At the r2SCAN meta-GGA level, a (100)-oriented surface of PtCo2Si2 [P4/mbm] (6.6 Å film) shows a magnetization M of 0.40 Bohr magnetons per atom.
According to HSE06 hybrid DFT, a neutral B vacancy defect (Va_B) (3-fold site) in VB3 [C2/m] (24-atom cell, V-rich) (remark: doubtful: it includes the strain energy of another functional's geometry) has a formation enthalpy of 1.95 eV.
According to HSE06 hybrid DFT, neutral As on the Cl site (As_Cl) (site 3 of 3) in Zn3AsCl3 [Pm] (28-atom cell) (remark: doubtful: the moment doesn't fit the electron count, so bands are partly filled on this k-mesh) has a theoretical largest gap near EF of 1.242 eV, a theoretical energy gap between occupied and unoccupied states of 0.000 eV, a total magnetic moment per cell of 1.5 μ_B and a maximum local spin moment of 0.501 μ_B.
At the r2SCAN meta-GGA level, RuV3Nb2 [Cmmm] shows a V/N of 14.8 Å^3/atom.
According to rev-vdW-DF2, a (100)-oriented surface of SnPd2Sc2 [P4/mbm] (3.7 Å film) (remark: doubtful: it includes the strain energy of another functional's geometry) has a surface energy σ of 1.49 J m⁻².
According to HSE12, a (11-20)-oriented surface of Mo2VTiN4 [P-6m2] (5.6 Å film) (remark: doubtful) has a theoretical smallest valence-to-conduction band gap at the same k-point of 0.273 eV.
At the DFT (PBEsol) level, BiRhSr [P21/m] shows an average DOS within approximately ±0.2 eV of the Fermi level of 0.530 states/eV per atom.
At the HSE06 hybrid DFT level, Rh substituting for Ge (Rh_Ge) in magnesium germanium diphosphide (MgGeP2) [I-42d] (1 in 8) shows a theoretical energy gap between occupied and unoccupied states of 0.000 eV, a total magnetic moment per cell of 1 μ_B and a maximum local spin moment of 0.371 μ_B.
According to r2SCAN meta-GGA, a neutral Mo vacancy defect (Vac_Mo) in ordered W0.625Mo0.375 [R32] (32-atom cell, W-rich) has a formation enthalpy of 4.07 eV.
According to optPBE-vdW, a (11-20)-oriented surface of GaAuS2 [R-3m] (7.2 Å film) has an E_vac − E_CBM of 4.30 eV.
According to WC, neutral N on the P site (N_P) in InB4N4P [R3m] (40-atom cell) has an average DOS within approximately ±0.4 eV of the Fermi level of 0.136 states/eV per atom.
According to r2SCAN meta-GGA, Zr substituting for Ti (Zr_Ti) in InTi2 [I4/mmm] (1 in 18) has an average DOS within approximately ±0.4 eV of the Fermi level of 0.855 states/eV per atom.
According to r2SCAN meta-GGA, Cd substituting for Ga (Cd_Ga) (site 2 of 2) in Ga4Rh5Ta [P4/mmm] (1 in 16) has a lattice parameter a of 2.946 angstrom, a cell length c of 16.17 angstrom, a mean distance between the dopant and its 8 nearest neighbours of 2.672 angstrom and a ΔV_atom/V_atom of 0.931 %.
At the HISS+SOC level, the (001) surface of PBr5 [Pbcm] (8.4 Å film) (remark: doubtful: it includes the strain energy of another functional's geometry) shows a surface energy σ of 0.06 J m⁻².
According to vdW-DF-cx, Mn8V3FeAl4 [Pm-3m] (remark: doubtful) has a magnetization M of 0.56 Bohr magnetons per atom.
According to WC, a (110)-oriented surface of AlCuNi2 [Pmmm] (8.2 Å film) has an average DOS within approximately ±0.2 eV of the Fermi level of 0.433 states/eV per atom.
At the r2SCAN meta-GGA level, trisilver arsenate (Ag3AsO4) [P-43n] (remark: doubtful) shows an average DOS within approximately ±0.4 eV of the Fermi level of 0.213 states/eV per atom.
According to r²SCAN+rVV10, a neutral Ba vacancy defect (Vac_Ba) (6-fold site) in Ta2Ba2O7 [Cmcm] (44-atom cell) has a total magnetic moment per cell of 2 μ_B and a maximum local spin moment of 0.283 μ_B.
According to mBEEF, a (110)-oriented surface of β-dysprosium dihydride (3.7 Å film) has an average DOS within approximately ±0.2 eV of the Fermi level of 1.069 states/eV per atom, a spin polarization near the Fermi level of -76.22 % and a maximum local spin moment of 4.349 μ_B.
According to r2SCAN meta-GGA, Ni substituting for Rh (Ni_Rh) in Rh3Ca2P [R-3m] (1 in 12) has a substitutional energy of 0.60 eV.
At the HSE06 hybrid DFT level, a (11-20)-oriented surface of ordered InP0.75As0.25 [P3m1] (10.5 Å film) shows a surface energy σ of 0.56 J m⁻².
At the GW (G0W0 from r²SCAN) level, BaSrCdAs2 [Cmc21] shows a theoretical smallest valence-to-conduction band gap at the same k-point of 1.242 eV.
According to DFT (PBEsol), the (0001) surface of Nb2Co3Zn2 [R-3m] (19.0 Å film) has an electron work function of 4.56 eV.
According to MS-PBEl, a 2D form of AlAsSiS [P3m1] (1 layer) (remark: doubtful) has an ionization energy of 5.87 eV.
At the r²SCAN+SOC level, V2MoB6 [P6/mmm] shows an average DOS within approximately ±0.4 eV of the Fermi level of 0.399 states/eV per atom.
According to HSE06 hybrid DFT, a (11-20)-oriented surface of Zr2O [P-3m1] (8.2 Å film) has an average DOS within approximately ±0.2 eV of the Fermi level of 0.420 states/eV per atom.
At the r2SCAN meta-GGA level, Sb substituting for Si (Sb_Si) in Sr2SiCN4 [C2/m] (1 in 4) shows a total magnetic moment per cell of 0.999 μ_B and a maximum local spin moment of 0.221 μ_B.
At the DFT (PBEsol) level, neutral Rh on the Mo site (Rh_Mo) in ordered W0.5Mo0.5Rh [Pmm2] (32-atom cell) shows an average DOS within approximately ±0.4 eV of the Fermi level of 0.715 states/eV per atom.
According to r2SCAN meta-GGA, Ta2WMo2S10 [Cm] has an average DOS within approximately ±0.4 eV of the Fermi level of 0.316 states/eV per atom.
According to HSE06 hybrid DFT, neutral Pb on the S site (Pb_S) in Pb6S2SeTe3 [C2/m] (36-atom cell, from the pure elements) (remark: doubtful: it includes the strain energy of another functional's geometry) has a formation enthalpy of 2.68 eV.
At the SevenNet-0 (machine-learned potential) level, a (101)-oriented surface of Ni3Fe2Mn [P4/nmm] (9.9 Å film) shows a surface energy σ of 1.97 J m⁻².
At the r2SCAN meta-GGA level, a film with its surfaces parallel to the (101) planes of AuFe2Zr3 (about 9 Å thick (on the ordered crystal's own axes)) shows an electron work function of 3.80 eV.